DFT results

* polar orthorhombic Pca2₁ ZrO2 with La on an Zr site paired with a vacant O site at the 180° domain wall on (010), tetragonal mode preserved across the wall, polar layers in registry, charge state +1, defect pair at (0, 0, 0) and (-0.25, -0.25, -0.25) in the nonpolar parent cell, 3-fold coordinated O site, one pair per 54 Å² of wall, wall motion with O remaining inside its cation tetrahedron: LDA on r2SCAN+rVV10 geometries (remark: not checked against measurements) barrier for the same area of wall without the defect 0.174 eV